Task: estimate the BEEF-vdW result for Mg2NiAg (P4/mmm).
Answer: computed band gap 0.00 eV